First-principles data

When Mn2CoZnC [P4/mmm] is calculated with DFT-PBEsol, the enthalpy of formation is -0.1 eV atom⁻¹.
When UNiSn2 [P4/nmm] is calculated with BEEF-vdW (remark: not the ground state; doubtful), the average volume per atom is 22 Å3/atom.